Compound	Space group	System	Method	Remark	Result	observed
trigonal lithium niobate	-	(0001)-plane biaxial strain: +1%	PET-OMat-S+D3(BJ) (machine-learned potential)	-	directionally averaged lattice thermal conductivity κL at 300 K 4.019 W m⁻¹ K⁻¹; in-plane (⊥ c) lattice thermal conductivity at 300 K 3.620 W m⁻¹ K⁻¹; c-axis component of the lattice thermal conductivity tensor at 300 K 4.817 W m⁻¹ K⁻¹; average lattice thermal conductivity of the isotopically pure crystal at 300 K 4.026 W m⁻¹ K⁻¹	unstrained LiNbO3 (R3c): thermal conductivity = 4.5 W/(m K) (single crystal, in the basal plane, 300 K), thermal conductivity = 4.4 W/(m K) (single crystal, along c, 300 K); unstrained LiNbO3 (trigonal, R3c): thermal conductivity = 4.2 W/(m K) (298 K)
trigonal TlZnRhI₆	P312	-	DFT (PBEsol)	doubtful	ε∞ (isotropic average) 7.731; directionally averaged long-wavelength refractive index 2.780	-
Cd2SeS	P-4m2	3 + 3 superlattice	PET-OMat-S (machine-learned potential)	-	volume per atom 28.0 Å^3/atom	-
3R-molybdenum diselenide	R3m	under uniaxial strain of -3% in the [11-20] direction	HSE06+D3	-	average lateral strain 0.659 %	-
monoclinic ZrSn₂S₄Se₂	Cm	(010)-plane biaxial strain: -0.75%	r2SCAN+D3(BJ)	-	lowest zone-centre optic mode frequency (negative when imaginary) 41.12 cm^-1	-
rhombohedral CdNS₃	R-3	-	HSE06+D3(BJ)	-	formation energy per atom 0.08 eV/atom	-
monoclinic Ga₂Al₄PNAs₄	Cm	strained +4.5% in shear between [001] and [010]	DFT (PBEsol)	without LO-TO splitting	highest phonon wavenumber at q = 0 (without LO–TO splitting) 608 cm^-1	-
SnSi3	P-4m2	-	PET-MAD-S 1.6 (machine-learned potential)	-	lowest zone-centre optic mode frequency (negative when imaginary) 111.3 cm^-1	-